First-principles data

compound; system; theory; remark; isotropic ¹⁷O hyperfine coupling [MHz]; principal ¹⁷O hyperfine value (smallest in size) [MHz]; principal ¹⁷O hyperfine value (middle in size) [MHz]; principal ¹⁷O hyperfine value (largest in size) [MHz]
amorphous 3:2:1 indium-gallium-zinc oxide; "O atom (neighbours Ga at 1.94 Å (which has 5 O), Ga at 1.96 Å (4 O), In at 2.20 Å (4 O), In at 2.54 Å (6 O); 2.74 Å from the defect) at an O vacancy with one H 2.8 Å away (charge 0; as H on metal; the missing O was bonded to 1 In, 1 Ga and 2 Zn; the metals nearest to the vacant site are Ga at 2.0 Å, In at 2.0 Å, Zn at 2.2 Å, Zn at 2.5 Å and In at 3.6 Å)"; HSE06 on r2SCAN geometries; "not checked against measurements; a learned potential made the glass; it may ionize in a larger cell; this form is never the stable one in HSE06"; -122; -104; -105; -157